| crystal | space group | case | functional | remark | net reaction energy per atom removed [eV] |
|---|---|---|---|---|---|
| LaF3(s) | P-3c1 | etch reaction LaF3(s) + 2 Hdmae(g) → LaF(dmae)2(g) + 2 HF(g) (dmae = 2-dimethylaminoethoxide) | rev-vdW-DF2//r²SCAN+rVV10 | only r2SCAN+rVV10 has a lab check's verdict | 4.23 |
| α-AlF3(01-12) with a single AlF3 ad-unit | - | reaction Al* + 3 F* + 2 THF(g) → AlF3(THF)2(g) at the added Al atom (originally bonded to 5 F), simulation cell with a 1.92 nm² cross-section parallel to the surface | ωB97M-V//r²SCAN+rVV10 | not checked against measurements | 0.78 |
| CdF2(s) | Fm-3m | etch reaction CdF2(s) + HNMe2(g) → CdF(NMe2)(g) + HF(g) | HSE06-D3(BJ)//r²SCAN+rVV10 | only r2SCAN+rVV10 has a lab check's verdict | 3.49 |
| ScF3(100) surface at its five-coordinated site | - | reaction Sc* + 3 F* + N2H4(g) → Sc vacancy + ScF3(N2H4)(g) at a top Sc atom (originally bonded to 5 F), simulation cell with a 1.62 nm² cross-section parallel to the surface | rev-vdW-DF2//r²SCAN+rVV10 | not checked against measurements; includes a rearrangement of the surface; the vacancy's form may be peculiar to r2SCAN+rVV10 | 3.59 |
| F-covered monoclinic HfO2(-111), 18.3 F atoms/nm² | - | reaction Hf* + 4 F* + 4 SiCl4(g) → Hf vacancy + HfCl4(g) + 4 SiFCl3(g) at a top Hf atom (originally bonded to 6 F; already out on the surface, 6.3 Å from its lattice site), surface: rebuilt, cell area: 1.31 nm² | RPBE//r²SCAN+rVV10 | r2SCAN+rVV10 missed its lab check on which materials etch; the surface has many rebuilt forms, and lower ones may exist; the surface is metastable, as it has a lower form | -0.05 |
| NiCl2(10-14) with a single extra NiCl2 formula unit | - | reaction Ni* + 2 Cl* + THF(g) → NiCl2(THF)(g) at the added Ni atom (originally bonded to 4 Cl), simulation cell with a 1.44 nm² cross-section parallel to the surface | r²SCAN+rVV10 | not checked against measurements | 0.41 |
| NiF2(110) | - | reaction Ni* + 2 F* + TMEDA(g) → Ni vacancy + NiF2(TMEDA)(g) (TMEDA = tetramethylethylenediamine) at a top Ni atom (originally bonded to 5 F), simulation cell with a 1.20 nm² cross-section parallel to the surface | RPBE//r²SCAN+rVV10 | not checked against measurements; another spin state is close in energy | 1.46 |
| bulk MgF2 | P42/mnm | etch reaction MgF2(s) + 2 N2H4(g) → MgF2(N2H4)2(g) | r²SCAN+rVV10 | - | 1.66 |
| PbF2(s) | Fm-3m | etch reaction PbF2(s) + 2 HNMe2(g) → Pb(NMe2)2(g) + 2 HF(g) | HSE06-D3(BJ)//r²SCAN+rVV10 | only r2SCAN+rVV10 has a lab check's verdict | 4.09 |
| ZrF4(s) | C2/c | etch reaction ZrF4(s) + DME(g) → ZrF4(DME)(g) (DME = 1,2-dimethoxyethane) | r²SCAN+rVV10 | - | 1.16 |
| surface-fluorinated rutile-type SnO2(110) with an areal F density of 9.3 nm⁻² | - | reaction Sn* + 4 F* + 2 H(Me2amd)(g) → Sn vacancy + SnF2(Me2amd)2(g) + 2 HF(g) (Me2amd = N,N'-dimethylacetamidinate) at a top Sn atom (originally bonded to 5 O and 1 F), simulation cell with a 1.29 nm² cross-section parallel to the surface | RPBE//r²SCAN+rVV10 | r2SCAN+rVV10 missed its lab check on which materials etch; sensitive to the slab's thickness | 2.48 |
| SrF2(111) | - | reaction Sr* + 2 F* + HBr(g) → Sr vacancy + SrFBr(g) + HF(g) at a top Sr atom (originally bonded to 7 F), simulation cell with a 1.29 nm² cross-section parallel to the surface | RPBE//r²SCAN+rVV10 | r2SCAN+rVV10 missed its lab check on which materials etch | 4.68 |
| CoCl2(10-14) | - | reaction Co* + 2 Cl* + 2 HNMe2(g) → Co vacancy + Co(NMe2)2(g) + 2 HCl(g) at a top Co atom (originally bonded to 5 Cl), simulation cell with a 1.49 nm² cross-section parallel to the surface | ωB97M-V//r²SCAN+rVV10 | r2SCAN+rVV10 missed its lab check on which materials etch | 5.53 |
| SnF4(s) | I4/mmm | etch reaction SnF4(s) + 4 HCOOH(g) → Sn(HCOO)4(g) + 4 HF(g) | ωB97M-V//r²SCAN+rVV10 | only r2SCAN+rVV10 has a lab check's verdict | 1.56 |
| CuCl(110) | - | reaction Cu* + Cl* + Hacac(g) → Cu vacancy + Cu(acac)(g) + HCl(g) at a top Cu atom (originally bonded to 3 Cl), 1.60 nm² cell | HSE06-D3(BJ)//r²SCAN+rVV10 | r2SCAN+rVV10 missed its lab check on which materials etch; the whole slab distorted, so it may not be the real surface | 3.25 |
| β-ZrF4(100) | - | reaction Zr* + 4 F* + 3 H2O(g) → Zr vacancy + ZrF(OH)3(g) + 3 HF(g) at a top Zr atom (originally bonded to 6 F), 1.54 nm² cell | RPBE//r²SCAN+rVV10 | r2SCAN+rVV10 missed its lab check on which materials etch | 2.45 |
| GaF3(01-12) with one added GaF3 unit | - | reaction Ga* + 3 F* + 3 Zn(C2H5)2(g) → Ga(C2H5)3(g) + 3 ZnF(C2H5)(g) at the added Ga atom (originally bonded to 6 F), 2.01 nm² cell | RPBE//r²SCAN+rVV10 | r2SCAN+rVV10 missed its lab check on which materials etch | 0.26 |
| LaCl3(10-10) | - | reaction La* + 3 Cl* + 3 CH3OH(g) → La vacancy + La(OCH3)3(g) + 3 HCl(g) at a top La atom (originally bonded to 8 Cl), simulation cell with a 1.96 nm² cross-section parallel to the surface | HSE06-D3(BJ)//r²SCAN+rVV10 | r2SCAN+rVV10 missed its lab check on which materials etch | 7.01 |
| fluorinated bixbyite Y2O3(111) with 3.1 F/nm² | - | reaction Y* + 3 F* + 3 HNMe2(g) → Y vacancy + Y(NMe2)3(g) + 3 HF(g) at a top Y atom (originally bonded to 3 O and 3 F), simulation cell with a 1.94 nm² cross-section parallel to the surface | rev-vdW-DF2//r²SCAN+rVV10 | r2SCAN+rVV10 missed its lab check on which materials etch | 12.10 |
| fluorinated β-Ga2O3(010), with 11.6 F per nm² | - | reaction Ga* + 3 F* + 3 Hdmae(g) → Ga vacancy + Ga(dmae)3(g) + 3 HF(g) (dmae = 2-dimethylaminoethoxide) at a top Ga atom (originally bonded to 3 F and 2 O), 1.37 nm² cell | HSE06-D3(BJ)//r²SCAN+rVV10 | r2SCAN+rVV10 missed its lab check on which materials etch; the surface is metastable, as it has a lower form | 3.68 |
| MnCl2(s) | R-3m | etch reaction MnCl2(s) + 2 HCOOH(g) → Mn(HCOO)2(g) + 2 HCl(g) | r²SCAN+rVV10 | - | 2.66 |
| F-terminated α-Al2O3(0001) (10.2 F/nm²) | - | reaction Al* + 3 F* + 3 H(Me2amd)(g) → Al vacancy + Al(Me2amd)3(g) + 3 HF(g) (Me2amd = N,N'-dimethylacetamidinate) at a top Al atom (originally bonded to 3 F and 3 O), surface: rebuilt, cell area: 1.37 nm² | rev-vdW-DF2//r²SCAN+rVV10 | r2SCAN+rVV10 missed its lab check on which materials etch; the surface has many rebuilt forms, and lower ones may exist | 5.00 |
| MgO(s) | Fm-3m | etch reaction MgO(s) + 2 iPrOH(g) → Mg(OiPr)2(g) + H2O(g) | HSE06-D3(BJ)//r²SCAN+rVV10 | only r2SCAN+rVV10 has a lab check's verdict | 3.43 |
| InF3(s) | R-3c | etch reaction InF3(s) + H2O(g) → InF2(OH)(g) + HF(g) | ωB97M-V//r²SCAN+rVV10 | only r2SCAN+rVV10 has a lab check's verdict | 3.74 |